Simulation summary

According to RPBE, a regular Hf-O bond near the o-Hf0.5Zr0.5O2(100)/a-Al2O3 interface (0.0 Å into the amorphous Al2O3 from interface 1, total charge 0, reaction: among the atoms of Hf-O + H2, a step that breaks Hf-O and H-H and forms Zr-H, Al-H and O-H) (remark: one path at one site in one model; not checked against measurements) has an energy change of the reaction (products minus reactants) of 0.75 eV.